Calculated properties

DFT (PBEsol) predicts that dolomite MgCaC2O6 [R-3] has a computed band gap Eg of 5.07 eV.
PET-OMat-S (machine-learned potential) gives neutral H at an interstitial site in rock-salt HfN [Fm-3m] (supercell size: 32 atoms, chemical potential limit: N-rich) a formation energy of 1.36 eV.
MACE-MPA-0+D3(BJ) (machine-learned potential) predicts that the (010) facet of monoclinic NbBiO4 [P2/c] (5.7 Å slab) has a surface formation energy of 0.64 J/m^2.
r2SCAN+SOC predicts that P replacing Se in hexagonal MoNbS2Se2 [P-6m2] (sublattice concentration 1/8) (remark: doubtful: it includes the strain energy of another functional's geometry) has an energy of substitution of 1.48 eV.
PBE+D3(BJ) predicts that a 2D form of orthorhombic Hg2GeO4 [Fddd] (1L) (remark: doubtful) has a me* of 0.62 m₀.
DFT-LDA predicts that monoclinic Ti5CN4 [C2/m] has a near-Fermi-level density of states (DOS, window half-width ≈ 0.4 eV) of 0.376 states/eV per atom.
r2SCAN meta-GGA predicts that the (100) facet of monoclinic CoIrGeSi [P2_1] (4.6 Å slab) has a near-Fermi-level density of states (DOS, window half-width ≈ 0.2 eV) of 0.490 states/eV per atom.
DFT-LDA gives a 2D form of monoclinic NbOBrI [C2] (2 layers thick) an ionization energy of 5.50 eV.
PET-MAD-S 1.6 (machine-learned potential) gives the (100) surface of HfTiN [Cmmm] (3.5 Å film) a surface formation energy of 2.26 J/m^2.
In experiments on Ag (Fm-3m), the mean surface energy is 1.13 J/m² (solid-vapor). DFT (PBE) gives the (111) facet of Ag (12.0 Å slab) a surface formation energy of 0.74 J/m^2.
r2SCAN+rVV10 predicts that the (010) facet of monoclinic Cu5PtCo [Cm] (5.2 Å slab) has a work function φ of 4.62 eV.
WC gives monoclinic SnCo3Mo3GeSi2 [Pm] a computed band gap Eg of 0.00 eV.
DFT (PBE) predicts that a neutral Si vacancy (next to 3 Ge, 2 Si and 5 W) in W2GeSi3 [Amm2] (36-atom cell) has a near-Fermi-level density of states (DOS, window half-width ≈ 0.4 eV) of 0.296 states/eV per atom.
SCAN gives As replacing Si (next to 1 Pd and 5 Pt) in monoclinic PdPt3Ge2Si2 [Pm] (dopant: As, 25%) a near-Fermi-level density of states (DOS, window half-width ≈ 0.4 eV) of 0.283 states/eV per atom.
MACE-MPA-0 (machine-learned potential) predicts that Cu2Al3 [P-3m1] has an E_f of -0.17 eV/atom.
PET-OMat-S (machine-learned potential) predicts that Si replacing Ga (site 4 of 7) in triclinic Ga7As3PSb3 [P1] (sublattice concentration 1/14) has an energy of substitution of 0.90 eV.
r2SCAN meta-GGA gives the (010) surface of TaW [Cmmm] (11.5 Å film) a near-Fermi-level density of states (DOS, window half-width ≈ 0.2 eV) of 0.779 states/eV per atom.
r2SCAN meta-GGA gives the (010) facet of orthorhombic ordered Cd0.5Zn0.5S0.5Se0.5 [Pmc2_1] (7.0 Å slab) an ionization energy of 5.98 eV.
MACE-MPA-0 (machine-learned potential) gives the (100) facet of orthorhombic WGeSi [Ibam] (4.0 Å slab) a surface formation energy of 1.60 J/m^2.
DFT (PBEsol) predicts that Ge replacing P in rhombohedral ordered Ga0.5Al0.5P0.5Sb0.5 [R3m] (sublattice concentration 1/7) has a near-Fermi-level density of states (DOS, window half-width ≈ 0.4 eV) of 0.129 states/eV per atom.
BLYP gives cubic SnRbCsI6 [F-43m] an E_f of -0.95 eV/atom.
DFT (PBEsol) predicts that S replacing Br in tetragonal ordered CsCl0.5Br0.5 [P4/mmm] (doped with 12.5% sulfur and biaxially strained by +1.2% in the (001) plane) has a net spin magnetic moment per cell of 1 μB and a maximum local spin moment of 0.419 μB.
PBE0@PBE gives Sn substituting for Ge in Si7Ge [P-43m] (1 in 4) a computed widest gap in the density of states around EF of 1.495 eV and a computed E_LUMO − E_HOMO of 1.495 eV.
PBE+D3(BJ) predicts that a sheet of Sn2GeSe6 [P-31m] (2 layers) has an ionization energy of 5.79 eV.